Calculated properties

Zn4In3Ga3As6Te4 in P1, triclinic / r²SCAN+rVV10 / density: 5.59 g/cm³ / energy above competing phases: 42 meV/atom / cohesive energy: 3.02 eV/atom
BaSr2As2S6 in Cc, monoclinic, spin-unpolarized / optB86b-vdW / density: 3.85 g/cm³
Bi2SeS3 in Cmc21, orthorhombic / vdW-DF-cx / energy of formation: -0.32 eV per atom
Ti2NbO3 in P4/mmm / r2SCAN (remark: the magnetic order is undecided) / largest atomic moment: 0.08 μB / magnetisation: 0.05 T / size of the spin polarisation at Fermi level: 9 % / lead of parallel spins over the best other order: 1 meV per magnetic atom
BaZn3O4 in Ama2 / r²SCAN+rVV10 / theoretical band gap: 1.79 eV
SnIr2O6 in Pmma, orthorhombic / r2SCAN (remark: the magnetic order is undecided) / largest atomic moment: 0.14 μB / magnetisation: 0.00 T / size of the spin polarisation at Fermi level: 0.00 % / lead of parallel spins over the best other order: -2 meV per magnetic atom
BiCu16Zn7AlGe7S32 in P-42m, tetragonal / B3LYP / theoretical band gap: 1.30 eV
Ba2SrIn2O6 in C2/c, monoclinic / HSE06 / volume: 16.0 Å³ per atom
Au7Hg in I4/mmm, tetragonal / r2SCAN / energy of formation: 0.02 eV per atom
TiSe3 in P21/m, monoclinic / HSE06 / theoretical band gap: 0.51 eV
Na8Ti8S31 in P1, triclinic / DD-RSH-CAM / theoretical excess of the least direct gap over the band gap by DD-RSH-CAM: 0.00 eV
Ti4Hg2C3 in P-3m1, trigonal / r2SCAN / volume: 13.4 Å³ per atom
BaLa2NiO5 in P-421m / r²SCAN+U / density: 6.64 g/cm³ / energy above competing phases: 45 meV/atom
NaAlSe2 in Cc / r2SCAN / shear modulus: 15 GPa / Young's modulus: 38 GPa
Pd2Cu5Hg2 in Cmmm, orthorhombic / r2SCAN / net moment: 0.00 μB per atom
(SF6)(F2) in C2/c, monoclinic, (113) slab / r²SCAN+rVV10 / surface energy: 0.09 J/m²